DFT results

Calculations on a substitutional Ga impurity at the Si site (GaSi) in hafnium(IV) silicate (Cmmm, no. 65) (1 in 4) with PBE (remark: doubtful: it includes the strain energy of another functional's geometry) yield an energy of substitution of 2.88 eV.